Computed values

At the harmonic transition-state theory on r²SCAN+rVV10//rev-vdW-DF2 level, Zn(C2H5)2F* + MoF4* → Mo(C2H5)F4* + Zn(C2H5)F* on Mo(110) (remark: the same calculation in rev-vdW-DF2 missed its lab check on barriers; a bond is so stretched that an adsorbate may be little more than its pieces; the barrier may be far too high, as the path may not begin at the reactant's lowest pose; only an estimate, as no saddle converged) shows a log10 k_fwd (s⁻¹ per site, unit coverages) at 200 °C of -0.1, a log10 k_fwd (s⁻¹ per site, unit coverages) at 300 °C of 2.0 and a log10 k_fwd (s⁻¹ per site, unit coverages) at 400 °C of 3.5. At the harmonic transition-state theory on RPBE//rev-vdW-DF2 level, the reaction Ru(CO)4* → Ru(CO)3* + CO* on Ru(0001) precovered with 7.9 O per nm² (1.02 nm² cell) shows a decadic logarithm of the forward rate coefficient in s⁻¹ at 200 °C of 11.7, a decadic logarithm of the forward rate coefficient in s⁻¹ at 300 °C of 11.9, a decadic logarithm of the forward rate coefficient in s⁻¹ at 400 °C of 12.0, a log10 of the reverse rate coefficient in s⁻¹ per surface site at 300 °C, for unit coverages of the reacting species of 8.1 and a log10 of the reactive sticking coefficient at 300 °C, neglecting site blocking by the layer of -0.1.